DFT results

## Sn2HfCl8 in C2/m
rev-vdW-DF2 results
ΔE$_f$: -1.54 eV/atom